Simulation summary

When Zr3Cu4Si4 in Immm is calculated with first-order quasi-harmonic phonons in HSE06 (with r²SCAN's k-mesh correction), the V(300 K) from first-order QHA with HSE06 is 15.10 Å3/atom and the absolute ratio of negative- to positive-Grüneisen mode contributions to thermal expansion at 300 K (HSE06) is 0.00 %.
We ran first-order quasi-harmonic phonons in HSE06 (with r²SCAN's k-mesh correction) on AgIn2PSe2 in I-4m2 and found that its V(300 K) from first-order QHA with HSE06 is 27.55 Å3/atom and its absolute ratio of negative- to positive-Grüneisen mode contributions to thermal expansion at 300 K (HSE06) is 35 %.
When CaCo2O4 in Pnma is calculated with first-order quasi-harmonic phonons in HSE06 (with r²SCAN's k-mesh correction), the V(300 K) from first-order QHA with HSE06 is 9.36 Å3/atom and the absolute ratio of negative- to positive-Grüneisen mode contributions to thermal expansion at 300 K (HSE06) is 0.00 %.
When Ga2TeS2 in I4_1md is calculated with first-order quasi-harmonic phonons in HSE06 (with r²SCAN's k-mesh correction), the V(300 K) from first-order QHA with HSE06 is 26.66 Å3/atom and the absolute ratio of negative- to positive-Grüneisen mode contributions to thermal expansion at 300 K (HSE06) is 3 %.